AlRb3Se3 (space group No. 12); r²SCAN+rVV10; energy separation between the two highest valence bands: 0.02 eV
WCa2O5 (space group No. 14); r2SCAN; energy separation between the two highest valence bands: 0.00 eV
BaCa(SeO4)2 (space group R-3); r2SCAN; energy separation between the two highest valence bands: 0.00 eV
V2Ta2SrO11 (space group No. 8); r2SCAN; energy separation between the two highest valence bands: 0.07 eV
Tl3HoSb2Se6 (space group C2/m); r²SCAN+rVV10; energy separation between the two highest valence bands: 0.38 eV
C18H16N4Pt (space group No. 15); r²SCAN+rVV10; energy separation between the two highest valence bands: 0.18 eV
ErHoCF2 (space group No. 156); r2SCAN; energy separation between the two highest valence bands: 0.00 eV
PdSrF6 (space group No. 148); r2SCAN; energy separation between the two highest valence bands: 0.13 eV